Computed values

compound & case & functional & Ge-centred 4p character of the orbital holding the additional electron in the structurally rearranged anion [%] & C-centred 2p character of the orbital holding the additional electron in the structurally rearranged anion [%] & ⟨r²⟩^(1/2) of the extra electron's orbital in the rearranged anion [Å] \\
\hline
gaseous Ge(MeCp)2 & name: bis(methylcyclopentadienyl)germanium & ωB97M-V//ωB97X-D3(BJ) & 87 & 10 & 2.1 \\